DFT results

crystal  space group  system  functional  remark  result
Hf2Zr3CrN6  P-3m1  Ti_Zr defect (site 2 of 2), 1 in every 9 substituted  PBEsol+DMFT  -  largest screened d-shell local moment in the paramagnetic phase 1.897 Bohr magnetons; maximum equal-time d-shell moment 2.413 Bohr magnetons
MgVGe  P4/nmm  -  PBEsol+DMFT  -  largest screened d-shell local moment in the paramagnetic phase 0.335 Bohr magnetons; maximum equal-time d-shell moment 1.932 Bohr magnetons
TiGa2  -  (001)-oriented slab, ~12 Å thick  PBEsol+DMFT  -  largest screened d-shell local moment in the paramagnetic phase 0.163 Bohr magnetons; maximum equal-time d-shell moment 1.654 Bohr magnetons; mass enhancement factor 1.169
Pt4Ni5  -  (100)-oriented slab, approx. thickness: 8 Å, orientation: {110} (parent cubic basis), substitution: Co for outermost Ni  PBEsol+DMFT  -  largest screened d-shell local moment in the paramagnetic phase 1.714 Bohr magnetons; maximum equal-time d-shell moment 1.942 Bohr magnetons; mass enhancement factor 4.063
titanium nitride  -  Cr_Ti defect, 1 in every 16 substituted  PBEsol+DMFT  -  largest screened d-shell local moment in the paramagnetic phase 2.073 Bohr magnetons; maximum equal-time d-shell moment 2.537 Bohr magnetons
TaV2SnS8  P2/m  Ga_V defect (site 2 of 2), 1 in every 4 substituted  PBEsol+DMFT  -  largest screened d-shell local moment in the paramagnetic phase 1.764 Bohr magnetons; maximum equal-time d-shell moment 2.275 Bohr magnetons
Mg3RhAg2  -  (101) film, about 9 Å thick (on the ordered crystal's own axes), with Cd for the outermost Ag  PBEsol+DMFT  -  largest screened d-shell local moment in the paramagnetic phase 0.029 Bohr magnetons; maximum equal-time d-shell moment 0.916 Bohr magnetons; mass enhancement factor 1.018
Ti5Si3O  P63/mcm  Zr substituting for Ti (8-fold site), 10% Zr  PBEsol+DMFT  -  largest screened d-shell local moment in the paramagnetic phase 0.134 Bohr magnetons; maximum equal-time d-shell moment 1.647 Bohr magnetons
NiFe2Se4  C2/m  -  PBEsol+DMFT  -  largest screened d-shell local moment in the paramagnetic phase 2.032 Bohr magnetons; maximum equal-time d-shell moment 2.507 Bohr magnetons
TiCoGe  P31m  -  PBEsol+DMFT  -  largest screened d-shell local moment in the paramagnetic phase 0.313 Bohr magnetons; maximum equal-time d-shell moment 1.615 Bohr magnetons
Fe2Co3Pt5  P4/mmm  -  PBEsol+DMFT  -  largest screened d-shell local moment in the paramagnetic phase 2.561 Bohr magnetons; maximum equal-time d-shell moment 2.812 Bohr magnetons
Mn3V9Si4  Pm-3m  -  PBEsol+DMFT  -  largest screened d-shell local moment in the paramagnetic phase 0.679 Bohr magnetons; maximum equal-time d-shell moment 1.971 Bohr magnetons; mass enhancement factor 1.509
Y4Ru2Ag  R-3m  (0001) face, 7.7 Å thin film  PBEsol+DMFT  -  largest screened d-shell local moment in the paramagnetic phase 0.036 Bohr magnetons; maximum equal-time d-shell moment 1.460 Bohr magnetons; mass enhancement factor 1.042
CoCu8  I4/mmm  -  PBEsol+DMFT  -  largest screened d-shell local moment in the paramagnetic phase 1.245 Bohr magnetons; maximum equal-time d-shell moment 1.676 Bohr magnetons; mass enhancement factor 3.102
double perovskite Sr2CoNbO6  Fm-3m  La_Sr defect, 1 in every 8 substituted  PBEsol+DMFT  -  largest screened d-shell local moment in the paramagnetic phase 3.674 Bohr magnetons; maximum equal-time d-shell moment 3.716 Bohr magnetons
L10 CoPt  P4/mmm  -  PBEsol+DMFT  -  largest screened d-shell local moment in the paramagnetic phase 1.238 Bohr magnetons; maximum equal-time d-shell moment 1.785 Bohr magnetons
CaPd2Au4  I4/mmm  -  PBEsol+DMFT  -  largest screened d-shell local moment in the paramagnetic phase 0.017 Bohr magnetons; maximum equal-time d-shell moment 0.617 Bohr magnetons; mass enhancement factor 1.018
Na2MnSnSe4  I-4  -  PBEsol+DMFT  -  largest screened d-shell local moment in the paramagnetic phase 4.737 Bohr magnetons; maximum equal-time d-shell moment 4.766 Bohr magnetons
Rh3CoGa4  P4/mmm  -  PBEsol+DMFT  -  largest screened d-shell local moment in the paramagnetic phase 0.357 Bohr magnetons; maximum equal-time d-shell moment 1.424 Bohr magnetons; mass enhancement factor 1.409
VSnS4  P2_1/c  Vac_S^{0} defect (next to 1 S and 1 V), periodic cell with 24 atoms  PBEsol+DMFT  -  largest screened d-shell local moment in the paramagnetic phase 1.417 Bohr magnetons; maximum equal-time d-shell moment 2.178 Bohr magnetons
Na2NbVS4  P-6m2  neutral S vacancy (3-fold site), 32-atom cell  PBEsol+DMFT  doubtful: a label or description may not fit the structure that was computed  largest screened d-shell local moment in the paramagnetic phase 1.952 Bohr magnetons; maximum equal-time d-shell moment 2.504 Bohr magnetons
stannite silver zinc tin sulfide  -  Cr_Ag defect, doped with 10% chromium  PBEsol+DMFT  -  largest screened d-shell local moment in the paramagnetic phase 4.685 Bohr magnetons; maximum equal-time d-shell moment 4.719 Bohr magnetons
Ni2Ge3O8  C2/m  (110) face, 4.9 Å thin film  PBEsol+DMFT  -  largest screened d-shell local moment in the paramagnetic phase 1.905 Bohr magnetons; maximum equal-time d-shell moment 1.933 Bohr magnetons
LiFeTi2O6  R3  -  PBEsol+DMFT  not the ground state  largest screened d-shell local moment in the paramagnetic phase 4.660 Bohr magnetons; maximum equal-time d-shell moment 4.695 Bohr magnetons